1. Ti2GeN (#166), (11-20) slab, thickness t = 7.5 Å: hybrid DFT (HSE06) near-Fermi-level density of states (DOS, window half-width ≈ 0.2 eV) 0.442 states/eV per atom